{"compound": "Rb2Pu2HfS6", "space_group": "C2/m, monoclinic", "method": "r²SCAN+rVV10", "nearest-neighbour Hf–S distance [Å]": 2.57, "nearest-neighbour Pu–S distance [Å]": 2.78, "nearest-neighbour Rb–S distance [Å]": 3.29}
{"compound": "Sc5Zr5Ga6", "space_group": "Amm2", "method": "r²SCAN", "nearest-neighbour Zr–Ga distance [Å]": 2.77, "nearest-neighbour Sc–Ga distance [Å]": 2.79}